First-principles data

Task: estimate the MACE-MPA-0 (machine-learned potential) result for Sn4Se3S3 in P2/m (remark: doubtful: it includes the strain energy of another functional's geometry).
Answer: formation energy -0.34 eV/atom

Q: What does GGA-PBEsol give for orthorhombic Cs2Cu2Cl2IBr in Amm2 (+4.5% [001] uniaxial strain)?
A: The volume is 30.9 Å³/atom.

Q: What does revTPSS give for orthorhombic CdMg3Se4 in Pmm2?
A: The volume is 27.2 Å³/atom.

Q: What does HSEsol give for tetragonal CdPbS2 in P4/mmm?
A: The density of states within about 0.2 eV of the Fermi level is 0.083 states/eV per atom.

Q: What does r²SCAN give for Ta4Rh3 in P6/mmm?
A: The volume is 16.2 Å³/atom.

Q: What does r²SCAN+rVV10 give for tetragonal SrNiRuGe2 in I-4m2 (+1.5% equibiaxial strain in (001))?
A: The computed band gap is 0.00 eV.

Task: estimate the GGA-PBEsol result for monoclinic Cs2WO2F4 in C2/m.
Answer: formation energy -2.59 eV/atom

Q: What does r²SCAN give for trigonal Lu2O2Te in P-3m1 (+0.5% equibiaxial strain in (10-10))?
A: The computed band gap is 0.61 eV.